First-principles data

* MnTiN₂ (P4/mmm): r2SCAN net moment 0.00 μB per atom
* FeNbO4 (I41md): r²SCAN+U net moment 0.00 μB per atom
* Sr2La2Se5 (P-3m1): r²SCAN+rVV10 net moment 0.00 μB per atom
* Y₂PtTe₂ (Pn3̄m): r²SCAN+rVV10 net moment 0.00 μB per atom
* Ti₆C₅O (P4/mmm): r2SCAN net moment 0.00 μB per atom
* Zr₃Ti₃Mo₄Te₃Se₇S₁₀ (P3): r²SCAN+rVV10 net moment 0.00 μB per atom
* RbTi₅O₈ (Cm): r2SCAN (remark: the magnetic order is undecided) net moment 0.14 μB per atom
* Cd3Zn (P63/mmc): r²SCAN+rVV10 net moment 0.00 μB per atom
* Zn₁₆SnSi₁₅N₃₂ (P1): r²SCANh net moment 0.00 μB per atom
* Cs₂CuAu₂ (Cmce): r²SCAN+rVV10 net moment 0.00 μB per atom
* Sr9Fe5WO21 (C2/m): r²SCAN+U (remark: the magnetic order is undecided) net moment 0.33 μB per atom
* CoNbO₄ (I4₁md): r2SCAN net moment 0.00 μB per atom
* double perovskite LiLa₂NbO₆: HSE06 net moment 0.00 μB per atom
* Na₂ThBr₄Cl₂ (P4₂/mnm): r2SCAN net moment 0.00 μB per atom
* Mg₃W₂O₁₀ (P4₂/mnm): r²SCAN+U net moment 0.00 μB per atom
* CsRhPd₃Te₂ (Amm2): r2SCAN (remark: the magnetic order is undecided) net moment 0.00 μB per atom
* AgScS2 (Pnma): r2SCAN net moment 0.00 μB per atom
* Cs₄Ta₃Ni₃As₆ (C222): r²SCAN+rVV10 (remark: the magnetic order is undecided) net moment 0.01 μB per atom
* CdAl₃SnAs₅ (P1): r²SCAN+rVV10 net moment 0.00 μB per atom
* In7Ga5O18 (Cm): r2SCAN net moment 0.00 μB per atom
* SrRuO4 (P-6): r2SCAN net moment 0.00 μB per atom
* Yb₂Si₅N₈ (Cc): r2SCAN net moment 0.00 μB per atom
* Ti₂SbTe₂ (P6₃/mmc): r²SCAN+rVV10 net moment 0.00 μB per atom
* AlCr₂O₆ (P4₂/mnm): r2SCAN net moment 0.33 μB per atom
* ZnPtTe4 (P2/m): r²SCAN+D4 net moment 0.00 μB per atom
* Rb₃Zr₂I₇ (P2/m): r²SCAN+rVV10 net moment 0.00 μB per atom
* CdZnAsI (Pna21): r²SCAN+rVV10 net moment 0.00 μB per atom
* CaOs2Ge2 (I4/mmm): PBEsol net moment 0.00 μB per atom
* As₇PO₂₀ (P1): r2SCAN net moment 0.00 μB per atom
* BaLa₂O₂ (I4/mmm): r²SCAN+rVV10 net moment 0.00 μB per atom
* Ba₃ZnO₄ (Cmm2): r2SCAN net moment 0.00 μB per atom
* LaAgZn6Al4Ta4O24 (P23): r2SCAN net moment 0.00 μB per atom